First-principles data

Cl substituting for N at the (10-12) twin boundary in WC-type TaN, most stable site, one solute atom per 0.69 nm²; r²SCAN; nearest Ta neighbor distance of the Cl solute 2.36 angstrom; nearest N neighbor distance of the Cl solute 2.82 angstrom; Bader charge on the Cl solute atom -0.86 e; Cl solute Voronoi volume 13.2 Å^3